First-principles data

| crystal | space group | case | theory | remark | net magnetic moment μ [Bohr magnetons per atom] |
|---|---|---|---|---|---|
| CoGa2Se4 | I-42m | - | rev-vdW-DF2+U+SOC | - | 0.00 |
| tetragonal K$_2$MoOF$_5$ | I4mm | - | optB88-vdW | - | 0.11 |
| MnCo4Ga3 | R-3m | -3.6% biaxial strain in the (0001) plane | PBEsol+SOC | - | 0.56 |
| monoclinic SnHfV$_2$S$_8$ | P2/m | - | r2SCAN+D3(BJ) | - | 0.17 |
| tetragonal PtNi$_2$Co$_3$ | P4/mmm | - | BEEF-vdW | - | 1.16 |
| hexagonal NdHI$_2$ | P6$_3$/mmc | under +1.5% shear between [11-20] and [0001] | r2SCANh | - | 0.75 |
| orthorhombic Co$_4$CuAgAl$_2$ | Cmmm | (001) biaxial strain, ε = +4.5% | DFT-PBEsol | - | 0.57 |
| Ta2FeCoPt4 | Cmmm | on the lattice of Ta2FeCoNi4 | DFT (LDA) | - | 0.25 |
| trigonal TiV$_2$S$_4$Se$_2$ | P-3m1 | - | DFT (LDA) | - | 0.00 |
| trigonal SrRuTeO$_6$ | P312 | -2.4% strain applied along the [0001] axis | BEEF-vdW | - | 0.22 |
| hexagonal CoMoN$_2$ | P6$_3$mc | - | PBEsol+SOC | - | 0.21 |
| cubic LiCo$_2$Si | Fm-3m | at the lattice parameters of MnCo$_2$Si | AM05 | - | 0.00 |
| full-Heusler VRu$_2$Si | - | at 10 GPa | WC | not the ground state | 0.20 |
| VIrSb | F-43m | at 2.5 GPa | LDA (VWN) | - | 0.33 |
| hexagonal CrPb$_2$ | P6$_4$22 | - | DFT-PBEsol | - | 1.36 |
| rhombohedral BaNi$_4$O$_8$ | R-3m | - | PBEsol+SOC | - | 0.15 |
| cubic RuCo$_2$Ga | Fm-3m | - | hybrid DFT (HSE06) | - | 1.28 |
| Ti3Cr2Si2C7 | R3m | on the lattice of Ti3Mo2Si2C7 | r2SCAN+rVV10 | - | 0.29 |
| tetragonal VTl$_2$F$_4$ | I4/mmm | (001) biaxial strain, ε = +1.6% | hybrid DFT (HSE06) | - | 0.43 |
| monoclinic NaAgFeBr$_4$ | P2/m | - | HISS | - | 0.57 |
| Hf2Mn2Al3 | P6/mmm | - | DFT-PBEsol | not the ground state | 0.61 |
| ScRuNiGa | F-43m | on the lattice of ScRuNiAl | DFT (r2SCAN) | - | 0.00 |
| rhombohedral GdOF | R-3m | - | DFT-PBEsol | - | 2.33 |
| tetragonal Zr$_4$FeNi | P4/mmm | - | r2SCAN+SOC | - | 0.21 |